Calculated properties

According to GGA-PBE, CsGaS2-mC16 (C2/c) (+0.5% uniaxial strain along [010]) has an elastic strain energy of -0.001 meV/atom and an axial stress under uniaxial loading (tensile positive) of 0.073 GPa.

At the PET-MAD-S 1.6 (machine-learned potential) level, CaCH2O3Cl (C2/m) (+2% biaxial strain in the (001) plane) shows an elastic strain energy of 3.753 meV/atom and a mean in-plane stress (negative in compression) of 2.482 GPa.

According to HSE03, CuAu-I ordered InGaAs2 (+2% uniaxial strain along [110]) (remark: doubtful: it includes the strain energy of another functional's geometry) has an elastic strain energy of 0.230 meV/atom.

According to EAM (force field), Mo1 Ta1 W1 (Fmm2, #42) (+0.8% biaxial strain in the (001) plane) has an elastic strain energy of 2.744 meV/atom and a mean in-plane stress (negative in compression) of 3.301 GPa.

According to PET-OMat-S+D3(BJ) (machine-learned potential), antimony selenide (Pnma, #62) (-3% uniaxial strain along [001]) has an elastic strain energy of 3.385 meV/atom and an axial stress under uniaxial loading (tensile positive) of -1.388 GPa.

At the GGA-PBE level, Mo2 Si8 Ta1 W1 (I-4m2, #119) (+2% biaxial strain in the (001) plane) shows an elastic strain energy of 14.59 meV/atom and a mean in-plane stress (negative in compression) of 8.206 GPa.

At the PET-MAD-S 1.6 (machine-learned potential) level, In2 S1 Te1 (Fmmm, #69) (+0.8% biaxial strain in the (001) plane) shows an elastic strain energy of 0.530 meV/atom and a mean in-plane stress (negative in compression) of 0.366 GPa.

According to SevenNet-0 (machine-learned potential), Ag3 Ni3 Sn2 (Pmm2, #25) (-0.5% biaxial strain in the (010) plane) has an elastic strain energy of 0.215 meV/atom and a mean in-plane stress (negative in compression) of -0.413 GPa.

At the DFT-LDA level, Al1 As4 In3 (Cm, #8) (+2.25% shear strain between [001] and [010]) shows an elastic strain energy of 1.413 meV/atom and a σ_shear of 0.775 GPa.

At the SevenNet-0 (machine-learned potential) level, a sheet of GeSe (+1.6% uniaxial strain along a shortest lattice vector) shows an elastic strain energy of 0.500 meV/atom and a uniaxial stress as force per unit width (positive for tension) of 0.250 N/m.

At the r²SCAN level, Mo5 N7 W2 (P-6m2, #187) (+3% biaxial strain in the (0001) plane, other dimensions held) (remark: doubtful) shows an elastic strain energy of 44.15 meV/atom.

At the MACE-MPA-0 (machine-learned potential) level, C1 In2 Te1 (R3m, #160) (-2% biaxial strain in the (0001) plane) shows an elastic strain energy of 5.954 meV/atom and a mean in-plane stress (negative in compression) of -1.942 GPa.

According to GGA-PBE, Hg3 Mg5 S4 Se4 (R3m, #160) (-3% biaxial strain in the (0001) plane) has an elastic strain energy of 12.99 meV/atom and a mean in-plane stress (negative in compression) of -2.612 GPa.

According to GGA-PBE, cubic Ba2BiTaO6 (+1.6% biaxial strain in the (001) plane) has an elastic strain energy of 6.442 meV/atom and a mean in-plane stress (negative in compression) of 4.090 GPa.

At the SevenNet-0 (machine-learned potential) level, MnFePtCo9 (P3m1) (+2% biaxial strain in the (0001) plane) shows an elastic strain energy of 8.634 meV/atom and a mean in-plane stress (negative in compression) of 5.936 GPa.

At the GGA-PBE level, Ga1 Ge1 H1 Sr1 (P3m1, #156) (+2% biaxial strain in the (10-10) plane) shows an elastic strain energy of 3.893 meV/atom and a mean in-plane stress (negative in compression) of 1.783 GPa.

According to DFT-LDA, a sheet of MoTe2 (-1.2% biaxial strain in its plane) has an elastic strain energy of 3.899 meV/atom and an avg. in-plane σ2D (tension > 0) of -1.466 N/m.

At the DFT-LDA level, S1 Se1 Sn2 (Amm2, #38) (-2% biaxial strain in the (001) plane) shows an elastic strain energy of 8.450 meV/atom and a mean in-plane stress (negative in compression) of -2.858 GPa.

At the GGA-PBE level, tellurium (Pm-3m, #221) (+2% biaxial strain in the (001) plane, other dimensions held) (remark: doubtful) shows an elastic strain energy of 9.445 meV/atom.

At the MACE-MPA-0 (machine-learned potential) level, MgCdS2 (R3m) (+3% biaxial strain in the (10-10) plane, other dimensions held) shows an elastic strain energy of 15.64 meV/atom and a mean in-plane stress (negative in compression) of 3.181 GPa.

At the CHGNet 0.3.0 (machine-learned potential) level, a sheet of indium monosulfide (-1% biaxial strain in its plane) shows an elastic strain energy of 0.581 meV/atom and an avg. in-plane σ2D (tension > 0) of -0.173 N/m.

According to GGA-PBEsol, cubic perovskite strontium titanate (+1.6% uniaxial strain along [111]) has an elastic strain energy of 2.570 meV/atom and an axial stress under uniaxial loading (tensile positive) of 4.448 GPa.

At the SevenNet-0 (machine-learned potential) level, tetrataenite (NiFe) (+0.5% uniaxial strain along [100]) shows an elastic strain energy of 0.160 meV/atom and an axial stress under uniaxial loading (tensile positive) of 0.897 GPa.

At the r²SCAN level, C1 Mg3 Te1 (Pm-3m, #221) (+2.4% biaxial strain in the (001) plane, other dimensions held) shows an elastic strain energy of 10.54 meV/atom and a mean in-plane stress (negative in compression) of 3.746 GPa.

At the GGA-PBE level, InTaO4 (Cmmm) (-2% biaxial strain in the (100) plane) shows an elastic strain energy of 14.15 meV/atom and a mean in-plane stress (negative in compression) of -8.898 GPa.

At the GGA-PBE level, Mg4Zn3O7 (R3m) (+0.5% biaxial strain in the (0001) plane) shows an elastic strain energy of 0.586 meV/atom and a mean in-plane stress (negative in compression) of 1.861 GPa.

At the PET-OMat-S+D3(BJ) (machine-learned potential) level, HfZrS4 (P-3m1) (-1.6% uniaxial strain along [1-100]) shows an elastic strain energy of 2.090 meV/atom and an axial stress under uniaxial loading (tensile positive) of -1.989 GPa.

At the PET-OMat-S (machine-learned potential) level, TaNbW2O8 (Cmm2) (+1% biaxial strain in the (010) plane) (remark: doubtful: it relaxed to a cell whose proportions differ from the given one's by over 8%) shows an elastic strain energy of 3.838 meV/atom and a mean in-plane stress (negative in compression) of 4.713 GPa.

At the GGA-PBE level, K2 Nb1 O6 Ta1 (P4/mmm, #123) (+2% biaxial strain in the (001) plane) shows an elastic strain energy of 13.45 meV/atom and a mean in-plane stress (negative in compression) of 7.889 GPa.

At the GGA-PBEsol level, Ba1 O6 Sr1 Zr2 (P4/mmm, #123) (-2% biaxial strain in the (001) plane) (remark: doubtful) shows an elastic strain energy of 14.89 meV/atom.

At the GGA-PBEsol level, monoclinic sodium carbonate (-1.5% biaxial strain in the (001) plane) shows an elastic strain energy of 1.933 meV/atom and a mean in-plane stress (negative in compression) of -1.808 GPa.

At the GGA-PBEsol level, Co4 Nb1 Ti1 (F-43m, #216) (+3.6% biaxial strain in the (111) plane) (remark: doubtful) shows an elastic strain energy of 38.98 meV/atom.